PBEsol ΔSCF on r²SCAN+rVV10 geometries run on α-cristobalite SiO2(101) with 4.9 F per nm², N atom (bonded to 2 C and Si, and to Si of the surface) of intact adsorbed SiMe2(NMe2)2, coverage 0.61 per nm² (remark: not checked against measurements) finished: core-level N 1s binding-energy shift (relative to N bonded to 2 C and Si in gaseous SiMe2(NMe2)2) = 1.93 eV
r²SCAN ΔSCF on r²SCAN+rVV10 geometries run on monoclinic HfO2(-111) hydroxylated to 2.3 bridged and 2.3 terminal OH groups/nm², N atom (in C6H18N3Sn; bonded to 2 C and Sn, and to Hf of the surface; one of 2 alike) of the adsorbed product of the step O-H* + Sn(NMe2)4 → O-Sn(NMe2)3* + HNMe2, coverage 0.76 per nm² (remark: not checked against measurements; the product may have lower forms) finished: core-level N 1s binding-energy shift (relative to N bonded to 2 C and Sn in gaseous Sn(NMe2)4) = 0.05 eV, initial-state part of the N 1s shift (relative to N bonded to 2 C and Sn in gaseous Sn(NMe2)4) = 1.32 eV, final-state (screening) part of the N 1s shift (relative to N bonded to 2 C and Sn in gaseous Sn(NMe2)4) = -1.27 eV
PBEsol ΔSCF on HSE06 geometries run on Si3N4 on the polar faces of Al0.25Ga0.75N, N atom (bonded to 1 N at 1.64 Å, 2 Si at 1.77 to 1.82 Å and 1 Ga at 2.06 Å; 2.7 Å from the defect's centre; 1.4 Å into the amorphous Si3N4 from the interface at the metal face (0001) of Al0.25Ga0.75N) at an N dangling bond (backed by two Si and one Ga) (charge +1; 1.3 Å into the amorphous Si3N4 from the interface at the metal face (0001) of Al0.25Ga0.75N) in a stack (remark: atoms' shifts narrowly missed their lab check; one small model of the interface; includes a wider rearrangement of the stack) finished: core-level N 1s binding-energy shift (relative to the same atom without the defect) = 2.33 eV, initial-state part of the N 1s shift (relative to the same atom without the defect) = 2.63 eV, final-state (screening) part of the N 1s shift (relative to the same atom without the defect) = -0.30 eV
PBEsol ΔSCF on r²SCAN geometries run on wurtzite AlN (P63mc), Sc on Al's site next to Si on Al's site, charge +1, atom: N with 1 Si at 1.75 Å, 2 Al at 1.91 to 1.93 Å and 1 Sc at 2.09 Å, 1.7 Å from the defect (remark: such values missed their lab check) finished: core-level N 1s binding-energy shift (relative to the perfect crystal) = 0.81 eV
r²SCAN ΔSCF on r²SCAN+rVV10 geometries run on β-Si3N4(0001) with 6.0 NH2 and 6.0 NH per nm², N atom (in Cl4H3N2Si2; bonded to 2 H and N; donating an H bond to N) of the adsorbed product of the step N-Si(SiCl3)Cl2* + N2H4 → N-Si(SiCl3)Cl(NHNH2)* + HCl (earlier: Si2Cl6 binds at N-H and loses Cl as HCl; SiCl3 = trichlorosilyl), coverage 0.67 per nm² (remark: not checked against measurements; the product may have lower forms) finished: core-level N 1s binding-energy shift (relative to N bonded to 2 H and N in gaseous N2H4) = -1.66 eV, initial-state part of the N 1s shift (relative to N bonded to 2 H and N in gaseous N2H4) = 0.06 eV, final-state (screening) part of the N 1s shift (relative to N bonded to 2 H and N in gaseous N2H4) = -1.72 eV